Calculated properties

PET-OMAD-S (machine-learned potential) predicts that Mo₆AlGe (space group Pm3̄) has a transverse speed of sound in a polycrystal of 3.713 km/s and an elastic Debye temperature of 500.4 K.
r2SCAN+SOC gives ZrGe₅Ta₂C₂ (space group I4/mmm) a density of states within about 0.4 eV of the Fermi level of 0.667 states/eV per atom.
hybrid DFT (HSE06) gives Lu₂Se₃ (space group R3̄c) a volume of 27.4 Å³ per atom.
DFT (LDA) gives Na2CdSnSe2S2 (space group C2) a hole mass (harmonic mean over directions) of 0.528 m_e.